First-principles data

Crystal  Case  Theory  Remark  Decadic logarithm of the reactive sticking coefficient at 300 °C in the absence of blocking by the layer
splitting of an adsorbed O2 molecule into 2 O adatoms on O-precovered Ru(0001), initial O coverage 11.8 nm⁻²  cell cross-section 1.02 nm^2  harmonic transition-state theory on optB88-vdW//rev-vdW-DF2  the same calculation in rev-vdW-DF2 missed its lab check on clean surfaces' barriers; any barrier to entering the layer is left out  0.0
decomposition of surface-bound MoF6 to surface-bound MoF5 and F on Mo(110) already carrying 10.7 F adatoms per nm²  cell cross-section 1.12 nm^2  harmonic transition-state theory on rev-vdW-DF2  this method missed its lab check on clean surfaces' barriers; the layer has a lower arrangement that the search missed; the layer rearranges into a higher form than its reference, and a lower one may exist; any barrier to entering the layer is left out; DFT didn't follow the whole path; may be too fast, as any rise to the separated fragments isn't counted  0.0